{"compound": "Pd₆BBi₂", "space_group": "Fm3̄m", "system": "(111) surface, 4.8 Å film", "method": "GGA-PBEsol", "remark": "doubtful", "DOS within ~0.2 eV of EF [states/eV per atom]": 0.716}
{"compound": "LaZrPd2Sb2", "system": "(11-20) film, about 9 Å thick (on the ordered crystal's own axes), with Gd for the outermost La", "method": "HSE", "DOS within ~0.2 eV of EF [states/eV per atom]": 0.193, "degree of spin polarisation around EF [%]": 85.90, "maximum local spin moment [Bohr magnetons]": 7.232}
{"compound": "EuAl₂Ge₂", "space_group": "P3̄m1", "system": "(112̄0) surface, 8.4 Å film", "method": "rVV10+U+SOC", "DOS within ~0.2 eV of EF [states/eV per atom]": 0.135, "maximum local spin moment [Bohr magnetons]": 6.703, "largest single-atom μ_orb (magnitude) [Bohr magnetons]": 0.039}
{"compound": "La2IrPd", "space_group": "P4/mmm", "system": "(110) surface, 7.6 Å film", "method": "HSEsol", "DOS within ~0.2 eV of EF [states/eV per atom]": 0.482}
{"compound": "Hf₂STe₃", "space_group": "C2/m", "system": "2D sheet, 1 layer", "method": "r2SCAN+SOC", "DOS within ~0.2 eV of EF [states/eV per atom]": 0.172}
{"compound": "Y₂Zn₆Ge₃", "space_group": "P6̄2m", "system": "(101̄0) surface, 6.5 Å film", "method": "r2SCAN+rVV10", "DOS within ~0.2 eV of EF [states/eV per atom]": 0.407}
{"compound": "Sn₂HgBi₂", "space_group": "P1̄", "method": "r²SCAN", "DOS within ~0.2 eV of EF [states/eV per atom]": 0.439}
{"compound": "Ca₂Pt₂In", "space_group": "C2/c", "system": "(100) surface, 9.7 Å film", "method": "GGA-PBEsol", "DOS within ~0.2 eV of EF [states/eV per atom]": 0.521}
{"compound": "Pt4ZnAl3", "space_group": "I4/mmm", "system": "(100) surface, 4.0 Å film", "method": "HSE", "remark": "doubtful", "DOS within ~0.2 eV of EF [states/eV per atom]": 0.313}
{"compound": "Pd₂Ge₃", "space_group": "Pnma", "system": "(001) surface, 12.6 Å film", "method": "r2SCAN+SOC", "DOS within ~0.2 eV of EF [states/eV per atom]": 0.303}
{"compound": "CaAuIn", "space_group": "Pnma", "system": "(100) surface, 10.9 Å film", "method": "WC", "DOS within ~0.2 eV of EF [states/eV per atom]": 0.512}
{"compound": "Fe₂PtNi", "space_group": "I4̄m2", "system": "(100) surface, 5.5 Å film", "method": "r²SCAN", "DOS within ~0.2 eV of EF [states/eV per atom]": 0.682, "degree of spin polarisation around EF [%]": -54.49, "maximum local spin moment [Bohr magnetons]": 3.229}
{"compound": "Ag₂Cu₃", "space_group": "P4/mmm", "system": "(110) surface, 7.9 Å film", "method": "r2SCAN+SOC", "remark": "doubtful", "DOS within ~0.2 eV of EF [states/eV per atom]": 0.346}
{"compound": "Ni2GeSi", "space_group": "P21/m", "system": "(001) surface, 17.0 Å film", "method": "r²SCAN", "DOS within ~0.2 eV of EF [states/eV per atom]": 0.325}
{"compound": "Rh4Pt5Zn", "space_group": "P4/mmm", "method": "GGA-PBEsol", "DOS within ~0.2 eV of EF [states/eV per atom]": 1.478}
{"compound": "HgTl", "space_group": "Pm3̄m", "system": "(110) surface, 13.3 Å film", "method": "r²SCAN", "DOS within ~0.2 eV of EF [states/eV per atom]": 0.457}
{"compound": "HfNbSnS₆", "space_group": "P312", "system": "2D sheet, 2 layers", "method": "r2SCAN+rVV10", "DOS within ~0.2 eV of EF [states/eV per atom]": 0.233}
{"compound": "AgGa2Al3", "space_group": "C2/m", "system": "(010) surface, 8.7 Å film", "method": "mBEEF", "remark": "doubtful", "DOS within ~0.2 eV of EF [states/eV per atom]": 0.334}
{"compound": "Mn₃Co₃Si₂", "space_group": "R3m", "method": "HSE", "DOS within ~0.2 eV of EF [states/eV per atom]": 0.142, "degree of spin polarisation around EF [%]": 85.13, "maximum local spin moment [Bohr magnetons]": 3.694}
{"compound": "Ni₈Sn₂Sb", "space_group": "Immm", "system": "(001) surface, 5.5 Å film", "method": "r²SCAN", "DOS within ~0.2 eV of EF [states/eV per atom]": 0.792}
{"compound": "YHfNi₂Al₄", "space_group": "Amm2", "system": "(010) surface, 8.1 Å film", "method": "GGA-PBEsol", "DOS within ~0.2 eV of EF [states/eV per atom]": 0.572}
{"compound": "Ti₃Ru₂", "space_group": "P4/mmm", "method": "HSE12", "DOS within ~0.2 eV of EF [states/eV per atom]": 0.329}
{"compound": "FeNi2", "space_group": "I4/mmm", "method": "DFT-LDA", "DOS within ~0.2 eV of EF [states/eV per atom]": 0.974, "average vF [10⁵ m/s]": 3.160, "degree of spin polarisation around EF [%]": -39.23, "maximum local spin moment [Bohr magnetons]": 2.371}
{"compound": "Nb₂IrAl₃", "system": "(101̄0) surface slab, about 9 Å thick (on the ordered crystal's own axes), with Ga for the outermost Al", "method": "HISS", "DOS within ~0.2 eV of EF [states/eV per atom]": 0.348}
{"compound": "ZrNbGa", "space_group": "I4/mmm", "method": "HSE12s", "DOS within ~0.2 eV of EF [states/eV per atom]": 0.724}
{"compound": "TaPd₂", "space_group": "I4/mmm", "system": "(001) surface, 16.7 Å film", "method": "HSE", "DOS within ~0.2 eV of EF [states/eV per atom]": 0.354}
{"compound": "RuRh4Pt4", "space_group": "I4/mmm", "system": "(100) surface, 8.2 Å film", "method": "HSE", "DOS within ~0.2 eV of EF [states/eV per atom]": 0.811}
{"compound": "Ti3Fe2Ga", "space_group": "P4/mmm", "method": "mBEEF", "DOS within ~0.2 eV of EF [states/eV per atom]": 0.450}
{"compound": "Pd2AgGa", "space_group": "P4/mmm", "system": "(110) surface, 6.2 Å film", "method": "HSE", "remark": "doubtful", "DOS within ~0.2 eV of EF [states/eV per atom]": 0.225}
{"compound": "Au5Al", "space_group": "P-62m", "system": "(10-10) surface, 12.9 Å film", "method": "r²SCAN", "DOS within ~0.2 eV of EF [states/eV per atom]": 0.308}
{"compound": "NbNi2", "space_group": "I4/mmm", "system": "(001) surface, 15.6 Å film", "method": "MS1", "remark": "doubtful: the average over energy may be far from the value at the Fermi level itself, and can even change the other way", "DOS within ~0.2 eV of EF [states/eV per atom]": 0.666}
{"compound": "NbV₄Pt₅", "space_group": "P4/mmm", "method": "HSE", "DOS within ~0.2 eV of EF [states/eV per atom]": 0.452}